Simulation summary

[r2SCAN+rVV10 with HSE06 band edges] MgPdF6 (0001) covered by In6WO12 (0001): VBO (film relative to the substrate) = 2.17 eV, CBO (film relative to the substrate) = 1.65 eV